DFT results

When MgCd$_2$ZnS$_4$ (space group No. 6) is calculated with DFT (PBEsol), the shortest bond length from Cd to its first coordination sphere is 2.493 Å and the longest Cd–X distance (X = first-shell neighbor) is 2.519 Å.

When Mg$_6$CdZnO$_8$ (space group No. 10) is calculated with r2SCAN meta-GGA, the shortest bond length from Cd to its first coordination sphere is 2.268 Å and the longest Cd–X distance (X = first-shell neighbor) is 2.280 Å.

When Ni$_3$Cd$_3$Te$_4$ (space group No. 6) is calculated with DFT (PBEsol), the shortest bond length from Cd to its first coordination sphere is 2.544 Å and the longest Cd–X distance (X = first-shell neighbor) is 3.540 Å.

We ran DFT (PBEsol) on MgCd$_2$MnS$_4$ (space group No. 6) and found that its shortest bond length from Cd to its first coordination sphere is 2.506 Å and its longest Cd–X distance (X = first-shell neighbor) is 2.525 Å.